Computed values

## monoclinic HfTi₂O₆ [Cm]
r2SCAN+rVV10 results
remark: doubtful: it includes the strain energy of another functional's geometry
heat of formation: -3.51 eV atom⁻¹

## trigonal RbCsZn₂P₂ [P-3m1]
r²SCAN results
remark: without LO-TO splitting
top zone-centre optical mode: 312 cm^-1

## rhombohedral BaLa₂SnO₆ [R3]
DD-r2SCANH results
calculated bandgap: 5.83 eV

## hexagonal KInO₂ [P6₃/mmc], biaxially strained by -1% in the (11-20) plane
r2SCAN+D4 results
calculated bandgap: 2.93 eV